First-principles data

Ca8N (Fm-3m, no. 225) by r2SCAN → V/N 35.7 Å³/atom
Mo7Cr (10-14) surface (R-3m, no. 166) by r2SCAN → E_surf 3.08 J/m2
CuAu6Zn2 (201) surface (P42/mnm, no. 136) by r2SCAN → E_surf 0.99 J/m2
Sr4ZrN4 (P-1, no. 2), gap: G0W0, wavelength: 589, thickness: 500 by r2SCAN with independent particles and G0W0's gap → polarization-dependent absorption edge shift 0.27 eV, α(589 nm) 0.09 per μm, photovoltaic efficiency limit for an absorber thickness of 500 nm 10.6 %, IPA optical dielectric constant 5.49
BiSbSi2Te6 (R3, no. 146) by r2SCAN+rVV10 → calculated bandgap energy 0.84 eV
Ac5SnTe4 (001) surface (I4/m, no. 87) by r2SCAN (remark: on (001), with the saddle 0.28 eV below the gas) → dissociative adsorption barrier of gas-phase H2O (r2SCAN) 0.00 eV
HfRhGa (30-32) surface (P-62m, no. 189) by r2SCAN → E_surf 1.83 J/m2
hexagonal nickel selenide (P63/mmc, no. 194), without spin polarization by r2SCAN+rVV10 → mass density 7.61 g/cc, atomisation energy per atom 4.09 eV/atom, total DOS at the Fermi energy 0.649 per eV per atom [measured: NiSe (hexagonal, P63/mmc): density = 7.2 g/cm³ (298 K); NiSe (phase not stated): cohesive energy = 728 kJ/mol (heats of formation)]
Y2Te5O13 (P-1, no. 2) by r2SCAN → electron density-of-states effective mass 3.03 m₀, DOS effective mass m_d* for holes 3.87 m₀, minimum energy separation to the next conduction band for states near the CBM 0.07 eV, smallest principal value of the conduction-band effective mass tensor 1.29 m₀, heaviest principal electron mass 4.71 m₀, magnitude of the exchange splitting of the conduction band edge 0.00 eV
huntite-type terbium gallium borate by r2SCAN → B_0 197 GPa
NaIn2AsSe2 (I-4m2, no. 119) by r2SCAN+rVV10 → E_form -0.75 eV/atom
Ba3AsP2 (P-62m, no. 189) by DD-r2SCANH with spin-orbit coupling → offset of the lowest direct gap above the band gap computed with DD-r²SCANH 0.03 eV
Zr31TiN32 (Pm-3m) by PBEsol → magnetization M 0.00 μ_B/atom
Al4V2O9 (P-3c1, no. 165) by r2SCANh → V/N 9.0 Å³/atom
Sr2Au2Hg (P4/mbm, no. 127) by r2SCAN+rVV10 → equilibrium crystal shape (ECS) elongation 1.01, particle flatness (Wulff model) 1, fraction of the Wulff shape covered by the predominant {hkl} family 39 %, average surface energy γ_avg of the Wulff particle 0.71 J/m2, formation energy of a 5-nanometer particle -0.549 eV/atom, sphericity of the Wulff shape 0.95
V40SiC16 (P1, no. 1), without spin polarization by r2SCAN → V/N 10.7 Å³/atom
Au3SnP7 (P21/m) by r2SCAN with spin-orbit coupling → r2SCAN+SOC band gap 0.12 eV
Zn3TeS2 (Cc, no. 9), iron interstitial defect by the study of a defect (r2SCAN, against HSE06's band edges) → ΔE_f of the defect at midgap under optimal growth conditions for its formation 2.41 eV, midgap interstitial formation energy E_form relative to the elemental phase 2.41 eV
KAg4Te3 (P4/mmm) by r2SCAN → magnetization M 0.00 μ_B/atom
Gd4PbSb2 (112) surface (I-42d, no. 122) by r2SCAN+rVV10 → E_surf 1.17 J/m2
PbBiNi2O6 (R3) by r2SCAN+U → magnetization M 0.08 μ_B/atom
BaPt3In2 (P6/mmm) by r2SCAN → modulus of rigidity (G) 50 GPa, E-modulus 131 GPa
MgGa2GeN4 (110) surface (Pmn21, no. 31) by r2SCAN → ionisation energy 5.33 eV
MgCdGe2As4 (I-4, no. 82), hydrogen interstitial defect by the study of a defect (r2SCAN+rVV10, against HSE06's band edges) → ΔE_f of the defect at midgap under optimal growth conditions for its formation 1.47 eV
manganese distannide (I4/mcm, no. 140) by r2SCAN → magnetization M 0.00 μ_B/atom
Y3PtO (010) surface (Cmcm, no. 63) by r2SCAN+rVV10 → E_surf 1.11 J/m2
Ni5P (C2/m) by r2SCAN → V/N 10.5 Å³/atom
Zr27VTe26 (P-6m2) by r2SCAN → maximum magnetic moment on an individual atom 2.85 μ_B, μ_0M 0.05 T, Fermi-level spin polarization magnitude 54 %, min(E_non-FM) − E_FM 10 meV per magnetic atom
Mg2Al2Ti5O15 (C2/m, no. 12) by r2SCAN → magnetization M 0.00 μ_B/atom
PbSnTe2 (R-3m, no. 166) by r2SCAN → mass density 7.16 g/cc, energy relative to the most stable decomposition products 4 meV per atom, atomisation energy per atom 3.02 eV/atom
TaNiB (Cmcm, no. 63) by r2SCAN+rVV10 → B_0 279 GPa
Ca3WO6 (P21/c) by r2SCAN+rVV10 → equilibrium crystal shape (ECS) elongation 1, particle flatness (Wulff model) 1.058, fraction of the Wulff shape covered by the predominant {hkl} family 19 %, average surface energy γ_avg of the Wulff particle 1.35 J/m2, formation energy of a 5-nanometer particle -2.974 eV/atom, sphericity of the Wulff shape 0.95